When the gas-phase reaction SiCl(CH3)3 + Si(NH2)(OSiH3)3 → Si(CH3)3(NHSi(OSiH3)3) + HCl (second reactant: a molecular model of an amino group on oxide; surface modeled: silicon oxynitride) is calculated with ωB97M-V//ωB97X-D3(BJ), the quantum tunnelling correction factor at 100 °C from the Eckart model for the highest transition state is 1, the quantum tunnelling correction factor at 200 °C from the Eckart model for the highest transition state is 1, the quantum tunnelling correction factor at 300 °C from the Eckart model for the highest transition state is 1 and the quantum tunnelling correction factor at 400 °C from the Eckart model for the highest transition state is 1. When the gas-phase abstraction Co(tmeda)Cl2 + CH3 → Co(CH3N(CH3)CH2CHN(CH3)CH3)Cl2 + CH4 (tmeda: tetramethylethylenediamine) is calculated with ωB97M-V//ωB97X-D3(BJ) (remark: spin-contaminated), the quantum tunnelling correction factor at 100 °C from the Eckart model for the highest transition state is 9.9, the quantum tunnelling correction factor at 200 °C from the Eckart model for the highest transition state is 3.8, the quantum tunnelling correction factor at 300 °C from the Eckart model for the highest transition state is 2.4 and the quantum tunnelling correction factor at 400 °C from the Eckart model for the highest transition state is 1.9. When the gas-phase reaction C6H5NH2 + SiH(OSiH3)3 → H2 + Si(OSiH3)3(NHC6H5) (second reactant: a molecular model of a hydride; surface modeled: silica) is calculated with ωB97M-V//ωB97X-D3(BJ), the quantum tunnelling correction factor at 100 °C from the Eckart model for the highest transition state is 1.6, the quantum tunnelling correction factor at 200 °C from the Eckart model for the highest transition state is 1.3, the quantum tunnelling correction factor at 300 °C from the Eckart model for the highest transition state is 1.2 and the quantum tunnelling correction factor at 400 °C from the Eckart model for the highest transition state is 1.2. When the gas-phase abstraction Ru(acac)2(CO)2 + H → Ru(CH3C(O)CHC(CH2)O)(acac)(CO)2 + H2 (acac: acetylacetonate) is calculated with ωB97M-V//ωB97X-D3(BJ), the quantum tunnelling correction factor at 100 °C from the Eckart model for the highest transition state is 4.7, the quantum tunnelling correction factor at 200 °C from the Eckart model for the highest transition state is 2.5, the quantum tunnelling correction factor at 300 °C from the Eckart model for the highest transition state is 1.9 and the quantum tunnelling correction factor at 400 °C from the Eckart model for the highest transition state is 1.6. When the gas-phase reaction Si(CH3)2(N(CH3)2)2 + C6H5OH → Si(CH3)2(OC6H5)(N(CH3)2) + HN(CH3)2 (second reactant: a molecular model of a phenolic hydroxyl; surface modeled: an oxidised carbon mask, or a resist) is calculated with ωB97M-V//ωB97X-D3(BJ), the quantum tunnelling correction factor at 100 °C from the Eckart model for the highest transition state is 1, the quantum tunnelling correction factor at 200 °C from the Eckart model for the highest transition state is 1, the quantum tunnelling correction factor at 300 °C from the Eckart model for the highest transition state is 1 and the quantum tunnelling correction factor at 400 °C from the Eckart model for the highest transition state is 1. When the gas-phase reaction Si(CH3)3(NHSi(CH3)3) + HOSiH2OSiH2OH → Si(CH3)3(OSiH2OSiH2OH) + Si(CH3)3(NH2) (second reactant: a molecular model of a pair of neighbouring silanols; surface modeled: silica) is calculated with ωB97M-V//ωB97X-D3(BJ), the quantum tunnelling correction factor at 100 °C from the Eckart model for the highest transition state is 1, the quantum tunnelling correction factor at 200 °C from the Eckart model for the highest transition state is 1, the quantum tunnelling correction factor at 300 °C from the Eckart model for the highest transition state is 1 and the quantum tunnelling correction factor at 400 °C from the Eckart model for the highest transition state is 1. When the gas-phase reaction Al(CH3CH(CH3)O)(CH3)2 + Si(O)(OSiH3)3 → Al(CH3CH(CH2)O)(CH3)2 + Si(OH)(OSiH3)3 (second reactant: a molecular model of a non-bridging oxygen, which is an Si-O radical; surface modeled: silica) is calculated with ωB97M-V//ωB97X-D3(BJ), the quantum tunnelling correction factor at 100 °C from the Eckart model for the highest transition state is 1, the quantum tunnelling correction factor at 200 °C from the Eckart model for the highest transition state is 1, the quantum tunnelling correction factor at 300 °C from the Eckart model for the highest transition state is 1 and the quantum tunnelling correction factor at 400 °C from the Eckart model for the highest transition state is 1. When the gas-phase protolysis WH2Cp2 + HI → WHCp2I + H2 is calculated with ωB97M-V//ωB97X-D3(BJ), the quantum tunnelling correction factor at 100 °C from the Eckart model for the highest transition state is 1.3, the quantum tunnelling correction factor at 200 °C from the Eckart model for the highest transition state is 1.2, the quantum tunnelling correction factor at 300 °C from the Eckart model for the highest transition state is 1.1 and the quantum tunnelling correction factor at 400 °C from the Eckart model for the highest transition state is 1.1. We ran ωB97M-V//ωB97X-D3(BJ) on the gas-phase insertion SiH2Cl2 + SiH2 → SiH2ClSiH2Cl and found that its quantum tunnelling correction factor at 100 °C from the Eckart model for the highest transition state is 1, its quantum tunnelling correction factor at 200 °C from the Eckart model for the highest transition state is 1, its quantum tunnelling correction factor at 300 °C from the Eckart model for the highest transition state is 1 and its quantum tunnelling correction factor at 400 °C from the Eckart model for the highest transition state is 1. When the gas-phase reaction Hf(CH3O)3Cp + cyclo[OSiH2OSiH2] → Hf(OSiH2OSiH2OCH3)(CH3O)2Cp (second reactant: a molecular model of a siloxane ring of two Si; surface modeled: silica) is calculated with ωB97M-V//ωB97X-D3(BJ), the quantum tunnelling correction factor at 100 °C from the Eckart model for the highest transition state is 1, the quantum tunnelling correction factor at 200 °C from the Eckart model for the highest transition state is 1, the quantum tunnelling correction factor at 300 °C from the Eckart model for the highest transition state is 1 and the quantum tunnelling correction factor at 400 °C from the Eckart model for the highest transition state is 1. When gas-phase abstraction from GeH4 by CH3 to form GeH3 and CH4 is calculated with ωB97M-V//ωB97X-D3(BJ), the quantum tunnelling correction factor at 100 °C from the Eckart model for the highest transition state is 1.3, the quantum tunnelling correction factor at 200 °C from the Eckart model for the highest transition state is 1.2, the quantum tunnelling correction factor at 300 °C from the Eckart model for the highest transition state is 1.1 and the quantum tunnelling correction factor at 400 °C from the Eckart model for the highest transition state is 1.1. When the gas-phase oxidative addition Ir(MeCp) + H2O → IrH(MeCp)(OH) is calculated with ωB97M-V//ωB97X-D3(BJ), the Eckart tunneling coefficient of the highest-lying TS along the singlet reaction path at 100 °C is 1, the Eckart tunneling coefficient of the highest-lying TS along the singlet reaction path at 200 °C is 1, the Eckart tunneling coefficient of the highest-lying TS along the singlet reaction path at 300 °C is 1 and the Eckart tunneling coefficient of the highest-lying TS along the singlet reaction path at 400 °C is 1. When the gas-phase formation of Rh(SiCl3)(CO)2 and SiCl4 from RhCl(CO)2 and Si2Cl6 by silylation is calculated with ωB97M-V//ωB97X-D3(BJ), the quantum tunnelling correction factor at 100 °C from the Eckart model for the highest transition state is 1, the quantum tunnelling correction factor at 200 °C from the Eckart model for the highest transition state is 1, the quantum tunnelling correction factor at 300 °C from the Eckart model for the highest transition state is 1 and the quantum tunnelling correction factor at 400 °C from the Eckart model for the highest transition state is 1. We ran ωB97M-V//ωB97X-D3(BJ) on the gas-phase silylation ScBr3 + Si2H6 → Sc(SiH3)Br2 + SiH3Br and found that its quantum tunnelling correction factor at 100 °C from the Eckart model for the highest transition state is 1, its quantum tunnelling correction factor at 200 °C from the Eckart model for the highest transition state is 1, its quantum tunnelling correction factor at 300 °C from the Eckart model for the highest transition state is 1 and its quantum tunnelling correction factor at 400 °C from the Eckart model for the highest transition state is 1. When the gas-phase oxidative addition Ni(CO)3 + CH3OH → NiH(CH3O)(CO)3 is calculated with ωB97M-V//ωB97X-D3(BJ), the quantum tunnelling correction factor at 100 °C from the Eckart model for the highest transition state is 1.2, the quantum tunnelling correction factor at 200 °C from the Eckart model for the highest transition state is 1.1, the quantum tunnelling correction factor at 300 °C from the Eckart model for the highest transition state is 1.1 and the quantum tunnelling correction factor at 400 °C from the Eckart model for the highest transition state is 1.1. We ran ωB97M-V//ωB97X-D3(BJ) on the gas-phase reaction Ru(C2H5)Cp(CO) + cyclo[NHSiH2NHSiH2] → RuH(cyclo[NSiH2NHSiH2])(C2H5)Cp(CO) (second reactant: a molecular model of a silazane ring of two Si; surface modeled: silicon nitride) and found that its quantum tunnelling correction factor at 100 °C from the Eckart model for the highest transition state is 1.7, its quantum tunnelling correction factor at 200 °C from the Eckart model for the highest transition state is 1.4, its quantum tunnelling correction factor at 300 °C from the Eckart model for the highest transition state is 1.3 and its quantum tunnelling correction factor at 400 °C from the Eckart model for the highest transition state is 1.2. When the gas-phase formation of MoO(SiH3)Cl2 and HCl from MoOCl3 and SiH4 by silylation is calculated with ωB97M-V//ωB97X-D3(BJ), the quantum tunnelling correction factor at 100 °C from the Eckart model for the highest transition state is 1.3, the quantum tunnelling correction factor at 200 °C from the Eckart model for the highest transition state is 1.2, the quantum tunnelling correction factor at 300 °C from the Eckart model for the highest transition state is 1.1 and the quantum tunnelling correction factor at 400 °C from the Eckart model for the highest transition state is 1.1. When gas-phase ligand exchange between MoOCl3 and SiH2I2 to form MoOCl2I and SiH2ClI is calculated with ωB97M-V//ωB97X-D3(BJ), the quantum tunnelling correction factor at 100 °C from the Eckart model for the highest transition state is 1, the quantum tunnelling correction factor at 200 °C from the Eckart model for the highest transition state is 1, the quantum tunnelling correction factor at 300 °C from the Eckart model for the highest transition state is 1 and the quantum tunnelling correction factor at 400 °C from the Eckart model for the highest transition state is 1. We ran ωB97M-V//ωB97X-D3(BJ) on the protolytic cleavage of a ligand from MoCl5 by HN(CH3)2 yielding Mo(N(CH3)2)Cl4 and HCl in the gas phase and found that its quantum tunnelling correction factor at 100 °C from the Eckart model for the highest transition state is 1.6, its quantum tunnelling correction factor at 200 °C from the Eckart model for the highest transition state is 1.4, its quantum tunnelling correction factor at 300 °C from the Eckart model for the highest transition state is 1.2 and its quantum tunnelling correction factor at 400 °C from the Eckart model for the highest transition state is 1.2. We ran ωB97M-V//ωB97X-D3(BJ) on the abstraction SiH3N(CH3)2(g) + H(g) → SiH3N(CH2)(CH3)(g) + H2(g) and found that its quantum tunnelling correction factor at 100 °C from the Eckart model for the highest transition state is 2.7, its quantum tunnelling correction factor at 200 °C from the Eckart model for the highest transition state is 1.9, its quantum tunnelling correction factor at 300 °C from the Eckart model for the highest transition state is 1.5 and its quantum tunnelling correction factor at 400 °C from the Eckart model for the highest transition state is 1.4. When the gas-phase abstraction Ir(acac)(CO)2 + OH → Ir(CH3C(O)CHC(CH2)O)(CO)2 + H2O (acac: acetylacetonate) is calculated with ωB97M-V//ωB97X-D3(BJ), the quantum tunnelling correction factor at 100 °C from the Eckart model for the highest transition state is 1.5, the quantum tunnelling correction factor at 200 °C from the Eckart model for the highest transition state is 1.3, the quantum tunnelling correction factor at 300 °C from the Eckart model for the highest transition state is 1.2 and the quantum tunnelling correction factor at 400 °C from the Eckart model for the highest transition state is 1.1. When gas-phase ligand exchange between Rh(CH2CHCH2)3 and BH3 to form RhH(CH2CHCH2)2 and BH2CH2CHCH2 is calculated with ωB97M-V//ωB97X-D3(BJ), the quantum tunnelling correction factor at 100 °C from the Eckart model for the highest transition state is 1, the quantum tunnelling correction factor at 200 °C from the Eckart model for the highest transition state is 1, the quantum tunnelling correction factor at 300 °C from the Eckart model for the highest transition state is 1 and the quantum tunnelling correction factor at 400 °C from the Eckart model for the highest transition state is 1. We ran ωB97M-V//ωB97X-D3(BJ) on the gas-phase formation of Al(C2H5)2I and C2H6 from Al(C2H5)3 and HI by protonolysis and found that its quantum tunnelling correction factor at 100 °C from the Eckart model for the highest transition state is 0.89, its quantum tunnelling correction factor at 200 °C from the Eckart model for the highest transition state is 0.90, its quantum tunnelling correction factor at 300 °C from the Eckart model for the highest transition state is 0.91 and its quantum tunnelling correction factor at 400 °C from the Eckart model for the highest transition state is 0.92. We ran ωB97M-V//ωB97X-D3(BJ) on the bimolecular gas-phase O-transfer step from MoCl4 + N2O to MoOCl4 + N2 (remark: spin-contaminated) and found that its Eckart tunneling coefficient of the highest-lying TS along the singlet reaction path at 100 °C is 5, its Eckart tunneling coefficient of the highest-lying TS along the singlet reaction path at 200 °C is 2.4, its Eckart tunneling coefficient of the highest-lying TS along the singlet reaction path at 300 °C is 1.8 and its Eckart tunneling coefficient of the highest-lying TS along the singlet reaction path at 400 °C is 1.5.